Computed values

rhombohedral Bi2PS (space group No. 166), at the lattice parameters of Bi2AsS by HSE06 → electronic DOS in a window of about ±0.2 eV centered on the Fermi energy 0.404 states/eV per atom, Fermi velocity averaged over the Fermi surface 8.929 10⁵ m/s
orthorhombic Mn2La2O3Te2 (space group No. 71) by M06-2X → magnetic moment per atom 0.0 Bohr magnetons per atom